Computed values

Task: estimate the HSE06 result for Ga on Hf's site next to a vacancy of O in HfZrO4 (space group Pc) (polar orthorhombic phase, Hf and Zr in alternate (001) planes, charge +2, spin 1/2, on the O site with 2 Hf and 1 Zr at a mean 2.11 Å, about C1 symmetry, nucleus: O with 1 Ga at 2.01 Å, 1 Zr at 2.32 Å and 1 Hf at 2.41 Å, with the most spin).
Answer: atomic p spin population ρ<sub>p</sub> (PAW sphere) 0.696 electrons

Q: What does HSE06 give for Cd on In's site in bixbyite In2O3 (space group Ia-3) (charge +1, spin 1, on the In site with 6 O at a mean 2.19 Å, about C2 symmetry, nucleus: O with 1 Cd at 2.15 Å and 3 In at 2.18 to 2.21 Å, 2.84 Å from the atom with the most spin, mean of 2 alike) (remark: a lower, rearranged state exists)?
A: The atomic p spin population ρ<sub>p</sub> (PAW sphere) is 0.095 electrons.